[PBEsol] LaGdGa₂Al₆ in Amm2: mean distance from Gd to its 16 nearest neighbours = 3.357 Å